According to RPBE-D3(0) on r2SCAN+rVV10 geometries, one He atom on free-standing monolayer 1H-MoS2 with a vacancy of one Mo and three of its S neighbours (cut from the upper face) (remark: r2SCAN+rVV10 missed its lab check on the few such cases measured; the defect has reconstructed, with an atom moved to another site; partly strain, at r2SCAN+rVV10's lattice constant) has an energy at the translocation transition state relative to the isolated gas species and membrane of 2.01 eV and an energy barrier for transmission through the membrane from the physisorbed state on the upper side of 2.03 eV.
According to r2SCAN+rVV10, a single N2 molecule on freestanding single-layer 1H-MoS2 with a one-ring pore removing three Mo and three S columns (remark: r2SCAN+rVV10 missed its lab check on the few such cases measured; the empty sheet may be in a higher spin state; one such state, which may not be the lowest) has an energy with respect to the free gas in the chemisorbed configuration of -0.94 eV.